Formula	System	Method	Remark	Emission width at 0 K (hole capture at charge +1) [eV]
baddeleyite-type HfO2	Ta incorporated on the Hf sublattice paired with H in an interstitial position, spin state with total moment 0 μB for defect charge +2 and 1 μB for defect charge +1, metastable form of the defect at charge +1	r2SCAN	one charge is never the lowest (negative U); the pair isn't bound at some charges; the host also self-traps holes; such values missed their lab check	0.55